{"compound": "rhombohedral FeNiCs2O4", "space_group": "R-3, rhombohedral", "method": "derived from the RPA on the spins' coupling (on r2SCAN+U's orbitals)", "RPA stabilisation of the most favourable antiparallel state with respect to the ferromagnet [meV per magnetic atom]": 370}
{"compound": "orthorhombic H3O2Fe2As4F25", "space_group": "Pmc21, orthorhombic", "method": "derived from the RPA on the spins' coupling (on r2SCAN+U's orbitals)", "RPA stabilisation of the most favourable antiparallel state with respect to the ferromagnet [meV per magnetic atom]": 202}
{"compound": "Cr(NH3)4O(OH)·2H2O", "space_group": "Cm", "method": "derived from the RPA on the spins' coupling (on r2SCAN+U's orbitals)", "RPA stabilisation of the most favourable antiparallel state with respect to the ferromagnet [meV per magnetic atom]": 128}
{"compound": "orthorhombic CuY2O4", "space_group": "Cmce, orthorhombic", "method": "derived from the RPA on the spins' coupling (on r2SCAN+U's orbitals)", "RPA stabilisation of the most favourable antiparallel state with respect to the ferromagnet [meV per magnetic atom]": 172}
{"compound": "rhombohedral vanadium phosphorus trisulfide", "space_group": "R-3, rhombohedral", "method": "derived from the RPA on the spins' coupling (on r2SCAN+U's orbitals)", "RPA stabilisation of the most favourable antiparallel state with respect to the ferromagnet [meV per magnetic atom]": 181}
{"compound": "tetragonal cobalt sesquioxide", "space_group": "I-4m2, tetragonal", "method": "derived from the RPA on the spins' coupling (on r2SCAN+U's orbitals)", "RPA stabilisation of the most favourable antiparallel state with respect to the ferromagnet [meV per magnetic atom]": 373}
{"compound": "rhombohedral Ru2Cr2O11", "space_group": "R-3c, rhombohedral", "method": "derived from the RPA on the spins' coupling (on r2SCAN+U's orbitals)", "RPA stabilisation of the most favourable antiparallel state with respect to the ferromagnet [meV per magnetic atom]": 381}
{"compound": "rhombohedral Ni2Fe6O15Te2", "space_group": "R32, rhombohedral", "method": "derived from the RPA on the spins' coupling (on r2SCAN+U's orbitals)", "RPA stabilisation of the most favourable antiparallel state with respect to the ferromagnet [meV per magnetic atom]": 188}
{"compound": "monoclinic V2Mg3O5", "space_group": "P21/m, monoclinic", "method": "derived from the RPA on the spins' coupling (on r2SCAN+U's orbitals)", "RPA stabilisation of the most favourable antiparallel state with respect to the ferromagnet [meV per magnetic atom]": 339}
{"compound": "pyrochlore V2Y2O7", "method": "derived from the RPA on the spins' coupling (on r2SCAN+U's orbitals)", "remark": "too small to rank the orders", "RPA stabilisation of the most favourable antiparallel state with respect to the ferromagnet [meV per magnetic atom]": -3}
{"compound": "rhombohedral manganese monoxide", "space_group": "R-3m, rhombohedral", "method": "derived from the RPA on the spins' coupling (on r2SCAN+U's orbitals)", "RPA stabilisation of the most favourable antiparallel state with respect to the ferromagnet [meV per magnetic atom]": 89}
{"compound": "Sm2CuO4", "space_group": "Cmce", "method": "derived from the RPA on the spins' coupling (on r2SCAN+U's orbitals)", "RPA stabilisation of the most favourable antiparallel state with respect to the ferromagnet [meV per magnetic atom]": 215}
{"compound": "tetragonal Mn2LiCsP2", "space_group": "P4/nmm, tetragonal", "method": "derived from the RPA on the spins' coupling (on r2SCAN+U's orbitals)", "RPA stabilisation of the most favourable antiparallel state with respect to the ferromagnet [meV per magnetic atom]": 403}
{"compound": "monoclinic Co5NiO12", "space_group": "C2/m, monoclinic", "method": "derived from the RPA on the spins' coupling (on r2SCAN+U's orbitals)", "RPA stabilisation of the most favourable antiparallel state with respect to the ferromagnet [meV per magnetic atom]": 55}
{"compound": "trigonal VCa2O3", "space_group": "P-3m1, trigonal", "method": "derived from the RPA on the spins' coupling (on r2SCAN+U's orbitals)", "RPA stabilisation of the most favourable antiparallel state with respect to the ferromagnet [meV per magnetic atom]": 85}
{"compound": "tetragonal Mn5As2Te2", "space_group": "P-4m2, tetragonal", "method": "derived from the RPA on the spins' coupling (on r2SCAN+U's orbitals)", "RPA stabilisation of the most favourable antiparallel state with respect to the ferromagnet [meV per magnetic atom]": 344}
{"compound": "KBiTc2O6", "space_group": "Pmn21", "method": "derived from the RPA on the spins' coupling (on r2SCAN+U's orbitals)", "RPA stabilisation of the most favourable antiparallel state with respect to the ferromagnet [meV per magnetic atom]": 314}
{"compound": "CuSe4S2Br2", "space_group": "P-1", "method": "derived from the RPA on the spins' coupling (on r2SCAN+U's orbitals)", "remark": "too small to rank the orders", "RPA stabilisation of the most favourable antiparallel state with respect to the ferromagnet [meV per magnetic atom]": 1}
{"compound": "LiV2OF7", "space_group": "C2/m", "method": "derived from the RPA on the spins' coupling (on r2SCAN+U's orbitals)", "RPA stabilisation of the most favourable antiparallel state with respect to the ferromagnet [meV per magnetic atom]": 59}
{"compound": "orthorhombic AlIn2FeO6", "space_group": "Pmmn, orthorhombic", "method": "derived from the RPA on the spins' coupling (on r2SCAN+U's orbitals)", "RPA stabilisation of the most favourable antiparallel state with respect to the ferromagnet [meV per magnetic atom]": 87}
{"compound": "tetragonal Mn2SiTe4", "space_group": "I-4, tetragonal", "method": "derived from the RPA on the spins' coupling (on r2SCAN+U's orbitals)", "RPA stabilisation of the most favourable antiparallel state with respect to the ferromagnet [meV per magnetic atom]": 34}
{"compound": "AlMoO3", "space_group": "R-3", "method": "derived from the RPA on the spins' coupling (on r2SCAN+U's orbitals)", "RPA stabilisation of the most favourable antiparallel state with respect to the ferromagnet [meV per magnetic atom]": 742}
{"compound": "monoclinic V3LiOF11", "space_group": "P21, monoclinic", "method": "derived from the RPA on the spins' coupling (on r2SCAN+U's orbitals)", "remark": "too small to rank the orders", "RPA stabilisation of the most favourable antiparallel state with respect to the ferromagnet [meV per magnetic atom]": 2}
{"compound": "VF4", "space_group": "I4/mmm", "method": "derived from the RPA on the spins' coupling (on r2SCAN+U's orbitals)", "RPA stabilisation of the most favourable antiparallel state with respect to the ferromagnet [meV per magnetic atom]": 24}